DFT results

Task: estimate the ωB97M-V//ωB97X-D3(BJ) result for neutral loss of OH on electron ionization of gaseous BF(OH)2 (products: BF(OH)⁺ + OH + 2 e⁻) (remark: not checked against measurements).
Answer: 0 K thermochemical threshold energy 13.86 eV

Task: estimate the HSE06 result for a threefold-coordinated Si atom with one dangling bond and three C neighbours, near the interface between SiO2 and the polar (0001) and (000-1) faces of 4H-SiC (model no. 2) (d = 0.8 Å into 4H-SiC, interface 1: SiO2/Si-face 4H-SiC(0001)) (remark: one site in one model; this method failed its lab check).
Answer: E(+1/0) − EV in terms of the 4H-SiC valence band edge 1.77 eV, EC − E(+1/0) for 4H-SiC 1.36 eV, (+1/0) charge transition level above the a-SiO2 VBM 4.00 eV, depth of the (+1/0) defect level below the conduction band edge of amorphous SiO2 3.47 eV, E(0/-1) − EV in terms of the 4H-SiC valence band edge 2.93 eV and EC − E(0/-1) for 4H-SiC 0.21 eV

Task: estimate the harmonic transition-state theory on optB88-vdW//rev-vdW-DF2 result for MoF6(ads) → MoF5(ads) + F(ads) on Mo(110) at a H precoverage of 5.3 nm⁻² (A = 1.12 nm²) (remark: the same calculation in rev-vdW-DF2 missed its lab check on clean surfaces' barriers; DFT didn't follow the whole path; the saddle is mainly another motion than the bond's breaking; may be too fast, as any rise to the separated fragments isn't counted; further bonds break past the saddle).
Answer: log10 of the forward rate coefficient in s⁻¹ at 200 °C 7.9, log10 of the forward rate coefficient in s⁻¹ at 300 °C 8.6 and log10 of the forward rate coefficient in s⁻¹ at 400 °C 9.1

Task: estimate the ωB97M-V//ωB97X-D3(BJ) result for the PH2 + NH2⁺ product channel in the gas-phase dissociation of PH2(NH2)⁺ (remark: not checked against measurements).
Answer: dissociation energy at 0 K 5.84 eV

Task: estimate the r2SCAN result for a free-standing 0.72 nm thick (100) film of NiAl (Pm-3m) (5 atomic layers, both faces Al-terminated, with 6.1 O atoms/nm² adsorbed in an ordered layer on the top face, 300 K, current along [010]) (remark: not checked against measurements; for the clean film: a slightly lower magnetic state may exist).
Answer: ballistic conductance relative to the clean film along the same crystal direction 0.689

Q: What does r²SCAN+rVV10 give for SO2 on clean Ge(100)-p(2×2) with buckled dimers (associative (non-dissociative) adsorption at 0.78 nm⁻²) (remark: this method missed its lab check)?
A: The E_slab+ads − E_slab − E_ads,free is -1.46 eV.

Q: What does LAK on r²SCAN geometries give for an O atom (bonded to 3 In and 1 Zn at 1.89 to 2.29 Å) in amorphous InGaZnO4 (cooled at 3 K/ps) (defect-free, quenched sample 7) (remark: such values missed their lab check; a learned potential made the glass)?
A: The ¹⁷O quadrupole coupling C_Q (eQV_zz/h) is 1.05 MHz.

Q: What does r2SCAN give for Rh on Si's site in 3C-SiC (F-43m) (charge +1)?
A: The rhodium–carbon distance for the 4 closest carbon neighbors is 1.98 angstrom and the stretching force constant between rhodium and each of its 4 nearest carbon atoms is 9.7 eV/Å².